DFT results

Crystal, Symmetry, System, Theory, Bond length d of the most stretched Mo–Mo pair at a tensile strain of 0% [Å], Bond length d of the most stretched Mo–Mo pair at a tensile strain of 1% [Å], Bond length d of the most stretched Mo–Mo pair at a tensile strain of 2.5% [Å], Bond length d of the most stretched Mo–Mo pair at a tensile strain of 5% [Å], Bond length d of the most stretched Mo–Mo pair at a tensile strain of 7.5% [Å], Bond length d of the most stretched Mo–Mo pair at a tensile strain of 10% [Å]
Mo, "Im-3m, #229", "ordered substitutional alloy with Sb occupying 1/16 of the Mo sites, neutral Mo15Sb supercell, space group Pm-3m, uniaxial tension along [100], transverse stresses relaxed", r²SCAN, 3.228, 3.264, 3.318, 3.412, 3.507, 3.604